monoclinic MgVCrCuZnSn in Cm by r2SCAN meta-GGA → density 6.50 g/cm^3, formation energy ΔE_cp relative to the most competing phases 124 meV atom⁻¹, cohesive energy 3.11 eV per atom, DOS at the Fermi level 0.21 per eV per atom